Simulation summary

GGA-PBEsol predicts that the (0001) surface of Mn3Ni (space group P63/mmc) (5.9 Å film) (remark: doubtful) has a work function of 5.27 eV.
GGA-PBEsol predicts that SrMg6Al2 (space group P4/mmm, No. 123) has a bulk modulus of 40 GPa.
HISS predicts that a (110)-oriented surface of IrCuO4 (space group I4_1md, No. 109) (4.4 Å thick film) (remark: doubtful) has an electron affinity of 8.19 eV.
N12-SX gives a nanosheet of HfZr2S6 (space group R-3, No. 148) (2 ML) an ionization potential of 7.00 eV.
HSE06 hybrid DFT predicts that As on the S site (As(S)) (site 4 of 7) in Cd4Zn3S7 (space group Imm2, No. 44) (site fraction 1/14) has a substitution energy of 2.66 eV.
r2SCAN meta-GGA gives Mo15Si2Sb10 (space group C2/m, No. 12) (dopants far apart) a shortest distance between the two Si atoms of 4.903 Å.
GGA-PBEsol gives Ga on the Si site (Ga(Si)) (site 2 of 2) in Sn3Si3N8 (space group C2, No. 5) (site fraction 1/6) a substitution energy of 2.22 eV.
HSE06 hybrid DFT gives C on the S site (C(S)) (site 2 of 3) in hafnium trisulfide (HfS3) (space group P2_1/m, No. 11) (site fraction 1/24) a calculated widest gap near the Fermi level of 1.675 eV and a calculated gap between filled and empty levels of 1.675 eV. Experimentally, undoped HfS3 (ZrSe3 type, P21/m) has an optical gap of 2.8 eV (optical absorption).
r2SCAN+SOC gives Pb on the Ir site (Pb(Ir)) (site 2 of 2) in TaIr (space group Pmma, No. 51) (site fraction 1/12) (remark: doubtful: it includes the strain energy of another functional's geometry) a substitution energy of 3.11 eV.
rVV10 gives a nanosheet of CrPd2O6 (space group C2/m, No. 12) (2 ML) a cleavage energy of 0.47 J/m2.
SCAN predicts that a neutral Ta vacancy in TaN (space group I41md) (36-atom cell) has a calculated widest gap near the Fermi level of 0.214 eV and a calculated gap between filled and empty levels of 0.000 eV. In experiments on undoped TaN (ε, hexagonal, P-62m), the band gap is 0 eV (a metal, no gap).
DFT-LDA gives neutral antisite Sc on the Ru sublattice (Sc(Ru)) in ScRuGa (space group P-62m, No. 189) (supercell of 27 atoms) a density of states within about 0.4 eV of the Fermi level of 0.615 states/eV per atom.
r2SCAN+SOC gives a (0001)-oriented surface of Cs2TaBr6 (space group P-3m1, No. 164) (6.3 Å thick film) a density of states within about 0.2 eV of the Fermi level of 1.039 states/eV per atom.
GGA-PBEsol gives ScGa11Ge6O30 (space group P1, No. 1) (remark: doubtful: the cell isn't fully relaxed) an electron effective mass of 0.28 m_e.
SevenNet-l3i5 (machine-learned potential) gives Pt2Co5Al7 (space group P2/m, No. 10) a volume of 12.5 Å³/atom.
HSE12 gives a nanosheet of LuH2Br an electron affinity of 2.71 eV.